First-principles data

gas-phase reaction Pt(MeCp)(CH3)3 → Pt(MeCp)(CH3) + C2H6 by r2SCAN+rVV10//PBE0-D3(BJ) (remark: not checked against measurements; a ground state's spin is unsure) → reaction enthalpy at 298 K 100.7 kJ/mol
polar Pca2₁ Hf0.5Zr0.5O2 with cation-site Gd and anion-site F fractions of 6.25% and 3.12% respectively, no applied stress, one SQS realization with cell contents Hf15Zr15Gd2O62F2 by r2SCAN+rVV10 → mean static permittivity (at fixed strain) 22.6, static permittivity along the long axis a (at fixed strain) 19.7, static permittivity along b (at fixed strain) 24.1, static permittivity along the polar axis c (at fixed strain) 24.1
Si3H8* → SiH3SiH2* + SiH3* step on the Si-terminated PtSi(011) surface, indexed with b < a < c by harmonic transition-state theory on rev-vdW-DF2 (remark: this method missed its lab check on barriers) → log10 of the forward rate constant in s⁻¹ (200 °C) 6.4, log10 of the forward rate constant in s⁻¹ (300 °C) 7.5, log10 of the forward rate constant in s⁻¹ (400 °C) 8.2, log10 of the backward rate constant in s⁻¹ (300 °C, per site at unit coverages) -5.8, log10 of the reaction probability per collision from the gas (300 °C) -5.1
LaZn2Al2 in I4/mmm, crystal structure from r2SCAN by PBEsol → mean Fermi velocity 7.50 ×10⁵ m/s
fcc Rh Σ5 (210)[001] symmetric tilt grain boundary with P segregant, interstitial impurity, 1.24 impurity atoms per nm² by PBEsol + Landauer transport (remark: the same calculation in r2SCAN missed its lab check on pure metals' clean boundaries; may not be converged) → specific resistance added to the clean boundary's 0.012 fΩ m², specific resistance 0.330 fΩ m², mean electron reflection probability 43.5 %, Landauer conductance per area 1.320 ×10¹⁵ S/m²
Ga(NH3)⁺ formation from gas-phase GaCl(NH3) (e⁻ + GaCl(NH3) → Ga(NH3)⁺ + Cl + 2e⁻) by B2GP-PLYP-D3(BJ)//ωB97X-D3(BJ) (remark: not checked against measurements) → thermochemical threshold energy at 0 K 9.71 eV
hydrogenated amorphous silicon nitride (SiN:H) with 20% H (modelled as Si44N62H26), one Ne atom, at one cell's lowest site, centred 2.18 Å from the nearest atom of the undisturbed glass, closest contact Ne to H 2.26 Å by r2SCAN on r2SCAN+rVV10 geometries (remark: not checked against measurements; the glass is a bond-switching model) → solution energy (from the free gas, negative if bound) 0.12 eV
diamond cubic Si in Fd-3m, C on Si's site next to interstitial N, charge 0, C1 symmetry, local vibrational mode: the 2nd highest of 5 by r2SCAN → isotope shift of the harmonic wavenumber (¹⁵N in place of ¹⁴N at the defect's N) -18.7 cm-1
MnP-type WP, r²SCAN geometry, b < a < c setting by PBEsol → ballistic conductance per area (across the (111) plane) 0.472 ×10¹⁵ S/m²
orthorhombic Pca2_1 ZrO2 with Al and Sc on 3.12% and 3.12% of the cation sites and compensating V_O on 1.56% of the O sites, fully relaxed (zero stress), one Zr30AlScO63 SQS realization, single ferroelectric domain, Voigt axes 1 ∥ long lattice vector and 3 ∥ P counted from fluorite by HSE06 (remark: not checked against measurements) → piezoelectric constant d33 -1.2 pm/V, piezoelectric constant d31 -4.6 pm/V, piezoelectric constant d32 -2.5 pm/V, piezoelectric constant d15 -4.5 pm/V, piezoelectric constant d24 10.4 pm/V, piezoelectric constant d33,f of a clamped film (along c) -3.08 pm/V
Y_Hf–V_O pair at the 180° (010) DW in polar o-phase Hf0.5Zr0.5O2 (Pca2_1), with the tetragonal pattern reversed and the polar layers in register, which is locally Pbca, cations ordered in planes that alternate along c, charge +1, defect at (0, 0, 0) and (-0.25, -0.25, 0.25) of the non-polar parent's cell, 3-fold O site, one defect per 53 Å² of wall by r2SCAN on r2SCAN+rVV10 geometries (remark: not checked against measurements; uncorrected for its images' field, which can attract the wall; the defect changes its form as the wall passes) → size of its energy difference between the two domains 0.000 eV
wz-ZnO with a cation-site Mg concentration of 41.7%, cell and ions relaxed to zero stress, one Zn28Mg20O48 SQS cell, single ferroelectric domain by PBEsol (remark: not checked against measurements) → piezoelectric constant e33 1.43 C/m², piezoelectric constant e31 -0.64 C/m², piezoelectric constant e15 -0.46 C/m², piezoelectric constant e31,f of a clamped film -1.43 C/m²
Pd in Fm-3m, N trapped at a vacancy, nitrogen with 5 Pd in its first coordination shell by r2SCAN (remark: not checked against measurements; run without spin, though r2SCAN would give the crystal moments) → binding energy of interstitial N to the vacancy (positive if they attract, without zero-point energy) 0.34 eV, binding energy of interstitial N to the vacancy (positive if they attract, with zero-point energy) 0.35 eV
zincblende Ge0.5Si0.5 in F-43m, Na interstitial, each chemical potential set to the energy per atom of the pure element by rev-vdW-DF2 with HSE06 band edges (remark: a lower state may be missing; not checked against measurements) → formation energy with Fermi level in mid gap 1.54 eV, most stable charge with Fermi level in mid gap 1 e
Al(CH3)F/CoAl(110) with mixed Al/Co termination by optB88-vdW//rev-vdW-DF2 (remark: the same calculation in rev-vdW-DF2 missed its lab check) → formation energy (against Al(s), CH4(g), HF(g) and H2(g)) -2.53 eV
monoclinic ZrO2, space group P21/c, doped with strontium (3.12% of cation sites) and containing 1.56% compensating oxygen vacancies, epitaxial constraint: polar phase (001), biaxial strain -3%, orientation of lowest energy for this phase, 1 SQS, Zr31SrO63 by r2SCAN+rVV10 (remark: not checked against measurements) → mean static permittivity (at fixed strain) 18.8, static permittivity normal to the film (at fixed strain, with its long axis along the film's normal and its twofold axis in the film's plane) 16.5, mean optical permittivity 4.88, lowest principal static permittivity (at fixed strain) 16.2, middle principal static permittivity (at fixed strain) 19.6, highest principal static permittivity (at fixed strain) 20.6
β-Si3N4(0001) surface with 6.0 NH2 and 6.0 NH groups per nm², etch step (*N)Si(OH)3 + HCOOH(g) → *NH + Si(OCHO)(OH)3(g) (HCOOH breaking the last Si-N back bond; once the site has reacted with 2 H2O), 1.50 nm² surface cell by transition-state theory on HSE06-D3(BJ)//r2SCAN+rVV10 (remark: r2SCAN+rVV10 missed its lab check on barriers) → log10 of the rate of crossing the barrier in s⁻¹ (from the gas at 1 Torr, per free site, 250 °C) -9.0, log10 of the rate of crossing the barrier in s⁻¹ (from the gas at 1 Torr, per free site, 600 °C) -5.3, log10 of the rate constant of crossing the barrier in s⁻¹ (from the adsorbed state, 25 °C) -18.1, log10 of the rate constant of crossing the barrier in s⁻¹ (from the adsorbed state, 250 °C) -5.2, log10 of the rate constant of crossing the barrier in s⁻¹ (from the adsorbed state, 600 °C) 1.8
reduced-density amorphous InGaZnO4 (ρ = 4.75 g cm⁻³), In atom (bonded to 5 O; 3.44 Å from the defect) at interstitial H (charge -1; as a hydroxyl; nearest metals Ga at 2.5 Å, Zn at 2.7 Å, In at 2.8 Å, In at 3.1 Å and In at 3.1 Å) by r2SCAN (remark: such values missed their lab check, which had only other elements; a learned potential made the glass; metals trap two of the electrons, and in HSE06 such forms are almost never as stable as charge +1; includes a lasting rearrangement of the glass) → quadrupole coupling C_Q of ¹¹⁵In 367 MHz, field-gradient asymmetry η 0.13
bcc Mo(100) with 8.2 F atoms per nm², deposited at random and annealed, mean of 2 samples, 159 Å² surface cell by r2SCAN + Boltzmann transport (remark: this method missed its lab check; the bare face reconstructs in this cell) → diffuseness 1 - p of electron scattering (share of drift momentum lost, 0 if specular) 0.760, added resistivity times thickness per surface of a thick film 9.72 μΩ cm nm
SiH4 on pristine TiN(111) with an outermost Ti layer, coverage 1.08 per nm², reacted: split into SiH2 (on Ti) and 2 × H (on Ti), 2 Si-H bonds opened by RPBE (remark: the same calculation in r2SCAN+rVV10 missed its lab check; the slab's magnetism is unchecked) → reactive adsorption energy from the gas (negative if exothermic) -3.75 eV
fluorine on oxygen's site in a stack of monoclinic HfO2(010) sandwiched between Pt(111) electrodes, 3-fold Hf-coordinated site in m-HfO2, 9.7 Å from the electrode's outermost plane at interface 1, 9.4×10¹³ cm⁻² by HSE06 (remark: one site in one model; run without spin) → charge state at the electrode's Fermi level 1 e, number of Bader electrons that the electrode gains from the defect 0.40, length of the F atom's shortest bond, to Hf 2.16 Å, Bader charge of the F atom -0.82 e
gaseous Rh(acac)(CO), name: (acetylacetonato)(carbonyl)rhodium by ωB97M-V//ωB97X-D3(BJ) → Rh 4d share of the orbital emptied by vertical ionization 83 %, Rh 5s share of the orbital emptied by vertical ionization 9 %, O 2p share of the orbital emptied by vertical ionization 4 %, root-mean-square radius of the orbital emptied by vertical ionization 1.2 Å
amorphous gallium-zinc oxide (1:5 Ga:Zn), Zn atom (neighbours O at 1.90, 2.01, 2.02 and 2.13 Å; nearest metal Zn at 2.85 Å; 3.02 Å from the defect) at an O vacancy (charge +1; the missing O was bonded to 2 Ga and 1 Zn; nearest metals Ga at 1.6 Å, Zn at 2.0 Å, Ga at 2.9 Å, Zn at 3.0 Å and Ga at 3.4 Å) by LAK on r2SCAN geometries (remark: a learned potential made the glass; this form is never the stable one in HSE06) → net s spin on the atom (in its PAW sphere) -0.002 electrons, net p spin on the atom (in its PAW sphere) -0.002 electrons, net d spin on the atom (in its PAW sphere) 0.003 electrons
amorphous oxide with a metal composition of In:Ga:Zn = 10:1:1, O atom (bonded to 4 In at 2.12 to 2.26 Å), quenched structure 4, no defects by r2SCAN (remark: such values missed their lab check; a learned potential made the glass) → quadrupole coupling C_Q of ¹⁷O 1.44 MHz, field-gradient asymmetry η 0.54